Calculated properties

At the r2SCAN with half a core hole level, an O atom (of a hydroxyl; neighbours Ga at 1.91 Å (which has 4 O), Ga at 1.98 Å (5 O), In at 2.50 Å (6 O); H at 0.983 Å; 0.98 Å from the defect) at interstitial H (charge +1; as a hydroxyl; nearest metals Ga at 2.4 Å, Ga at 2.5 Å, Ga at 2.8 Å, Ga at 2.8 Å and In at 3.2 Å) in amorphous In-Ga-Zn oxide (In:Ga:Zn = 2:3:1) (remark: such values missed their lab check; a learned potential made the glass) shows a ΔE_onset (O K-edge XAS, relative to the same atom without the defect) of 2.50 eV and a centre-of-gravity shift of the O K-edge absorption spectrum with respect to the same atom in the defect-free cell of 1.50 eV.